transition-state theory on r²SCAN+rVV10 run on a-Si₃N₄ with 4.3 NH₂/nm² and 4.3 NH/nm², reaction [C2F3O2]* + Ru(tmm)(CO)3 → [C2F3O2]Ru(tmm)(CO)2* + CO (Ru(tmm)(CO)3 = tricarbonyl(trimethylenemethane)ruthenium) at a full inhibitor layer of CF3COOH (bound by CF3COOH + NH2* → C2O2F3* + NH3; 3.4 per nm²), less one molecule per cell,, cell footprint 1.16 nm², gas pressure set to 10 Pa (remark: not checked against measurements; an unconfirmed saddle; its edge-sharing tetrahedra may be unusually reactive; one patch of a glass that a learned potential made; the slab has a lower form; with estimated vibrations) finished: log10 of the attempt frequency for reaction from the adsorbed state in s⁻¹ at 250 °C = 13.5, decadic logarithm of the rate coefficient in s⁻¹ for reaction out of the adsorbed state at 250 °C = -4.7
transition-state theory on r²SCAN+rVV10 run on bare (111) face of copper, reaction Si2Cl6 → Si2Cl5* + Cl* at a full inhibitor layer of butanethiol (bound by BuSH → C4H9S* + ½ H2; 6.1 per nm²), cell footprint 1.48 nm², gas pressure set to 10 Pa (remark: not checked against measurements; a surface atom is drawn up, over an unknown barrier; from a constrained structure, not a true saddle; its electronic state is in doubt; with estimated vibrations) finished: log10 of the attempt frequency for reaction from the adsorbed state in s⁻¹ at 400 °C = 13.0, decadic logarithm of the rate coefficient in s⁻¹ for reaction out of the adsorbed state at 400 °C = -26.6
transition-state theory on r²SCAN+rVV10 run on amorphous SiO₂ with 4.1 OH per 100 Å² of surface, reaction Mo(C6H6)2 → Mo(C6H6)* + C6H6, cell footprint 1.45 nm², gas pressure set to 10 Pa (remark: this method missed its lab check on sticking probabilities; a lower path may exist; one patch of a glass that a learned potential made; the products lie above the transition state; the slab has a lower form; with estimated vibrations) finished: log10 of the attempt frequency for reaction from the adsorbed state in s⁻¹ at 250 °C = 12.3, decadic logarithm of the rate coefficient in s⁻¹ for reaction out of the adsorbed state at 250 °C = -3.1
transition-state theory on r²SCAN+rVV10 run on bare (0001) face of ruthenium, reaction Hf(NEtMe)4 → Hf(NEtMe)3* + NEtMe* (Hf(NEtMe)4 = tetrakis(ethylmethylamido)hafnium) at a full inhibitor layer of acetic acid (bound by AcOH → C2H3O2* + ½ H2; 7.6 per nm²), less one molecule per cell,, cell footprint 1.57 nm², gas pressure set to 10 Pa (remark: not checked against measurements; from a constrained structure, not a true saddle; with estimated vibrations) finished: log10 of the attempt frequency for reaction from the adsorbed state in s⁻¹ at 250 °C = 9.7, decadic logarithm of the rate coefficient in s⁻¹ for reaction out of the adsorbed state at 250 °C = -23.3